B3LYP-D4/C-PCM run on third transition state in the aqueous cleavage of the Si-Si bond of SiH(OSiH3)(SiH3)-SiH3 (a cluster model of silicon's native oxide) by OH⁻ with N(CH3)4⁺, 3 further explicit waters, etchant at 1 mol/L, its parts already together, associative path; at this point: H transfer finished: Si-Si distance (bond to the leaving group) = 4.069 Å, magnitude of the imaginary frequency = 850 cm-1
B3LYP-D4/C-PCM run on Int2 of Si-Si bond breaking in Si(SiH3)(OH)2-SiH3 by HF2⁻ in aqueous solution (cluster model of silicon), 1 further explicit water, etchant at 1 mol/L, associative path; at this point: with the bond broken and a new group on the center finished: Si-Si distance (bond to the leaving group) = 4.236 Å, Si-F distance (new bond) = 1.624 Å, angle between the new bond and the bond to the leaving group = 135 degrees
B3LYP-D4/C-PCM run on the first intermediate in the aqueous cleavage of the Si-Si bond of SiH(OH)-SiH2 in the ring SiH(OH)(SiH2)4 (a cluster model of amorphous silicon) by OH⁻, 3 further explicit waters, etchant at 1 mol/L, associative path; at this point: adduct finished: Si-Si distance (bond to the leaving group) = 2.355 Å
B3LYP-D4/C-PCM run on second transition state in the aqueous oxidation of the Si-Si bond of Si(OH)2-Si on an edge of a ten-atom cage cut from silicon and capped with H, as on a (100) face (a cluster model of silicon) by H2O2 with HF, 3 further explicit waters, etchant at 1 mol/L, its parts already together, multistep oxidation; at this point: Si-O forms, Si-Si breaks, O-O breaks and 2 H transfers finished: Si-Si distance (bond to the leaving group) = 2.503 Å, magnitude of the imaginary frequency = 337 cm-1